Computed values

[r²SCAN] Mo [Im-3m, cubic], in tension along [211], other stresses relaxed: spacing of the Mo-Mo neighbours stretched most by the load at 0% strain in tension = 2.729 Å, spacing of the Mo-Mo neighbours stretched most by the load at 1% strain in tension = 2.755 Å, spacing of the Mo-Mo neighbours stretched most by the load at 2.5% strain in tension = 2.794 Å, spacing of the Mo-Mo neighbours stretched most by the load at 5% strain in tension = 2.860 Å, spacing of the Mo-Mo neighbours stretched most by the load at 7.5% strain in tension = 2.926 Å, spacing of the Mo-Mo neighbours stretched most by the load at 10% strain in tension = 2.994 Å